According to PBEsol + transition-state theory with r²SCAN vibrations, Mo–Si vacancy pair in MoSi2 in I4/mmm (remark: the same calculation in r2SCAN missed its lab check on diffusion in compounds; a lower path may exist) has a log10 of the defect diffusion coefficient along the c axis in cm²/s at 300 °C of -40.5.